At the r2SCAN meta-GGA level, Y2CoPt3Al4 in No. 115 shows a size of the spin moment per cobalt atom with spin-orbit interaction included of 1.23 μB.
According to r2SCAN meta-GGA, Sr2InReO6 in P21/c has a size of the spin moment per rhenium atom with spin-orbit interaction included of 0.88 μB and a total spin moment (SOC included) of 1.93 μB per formula unit.
At the r2SCAN meta-GGA level, Hf5FeCo4 in No. 123 shows a size of the spin moment per hafnium atom with spin-orbit interaction included of 0.22 μB, a size of the spin moment per iron atom with spin-orbit interaction included of 1.32 μB, a size of the spin moment per cobalt atom with spin-orbit interaction included of 1.39 μB and a total spin moment (SOC included) of 4.20 μB per formula unit.
According to r2SCAN+rVV10, Rb3ScPa2Te6 in No. 12 has a size of the spin moment per scandium atom with spin-orbit interaction included of 0.27 μB and a size of the spin moment per protactinium atom with spin-orbit interaction included of 1.28 μB.
According to r2SCAN meta-GGA, KPuO(AsO4) in No. 15 has a size of the spin moment per plutonium atom with spin-orbit interaction included of 3.30 μB and a total spin moment (SOC included) of 3.86 μB per formula unit.
According to r2SCAN+U+rVV10, EuMnI4 in No. 10 has a size of the spin moment per europium atom with spin-orbit interaction included of 6.89 μB and a size of the spin moment per manganese atom with spin-orbit interaction included of 4.65 μB.
At the r2SCAN meta-GGA level, TaFe2Pd in No. 123 shows a size of the spin moment per tantalum atom with spin-orbit interaction included of 0.69 μB, a size of the spin moment per iron atom with spin-orbit interaction included of 2.16 μB and a total spin moment (SOC included) of 2.92 μB per formula unit.
At the r2SCAN+rVV10 level, Rb2LiTlBr5 in No. 36 shows a size of the spin moment per thallium atom with spin-orbit interaction included of 0.20 μB.
At the r2SCAN meta-GGA level, CsCl-type GdAu shows a size of the spin moment per gadolinium atom with spin-orbit interaction included of 7.15 μB.
According to r2SCAN meta-GGA, FePd2Pt6 in No. 136 has a size of the spin moment per iron atom with spin-orbit interaction included of 3.57 μB, a size of the spin moment per palladium atom with spin-orbit interaction included of 0.26 μB, a size of the spin moment per platinum atom with spin-orbit interaction included of 0.27 μB and a total spin moment (SOC included) of 5.52 μB per formula unit.
At the r2SCAN meta-GGA level, Rb3Cm(PO4)2 in No. 164 shows an abs(m_s) on Cm (SOC) of 6.23 μB.
According to r2SCAN meta-GGA, MnIrGe in Pnma has a size of the spin moment per manganese atom with spin-orbit interaction included of 3.96 μB and a total spin moment (SOC included) of 4.01 μB per formula unit.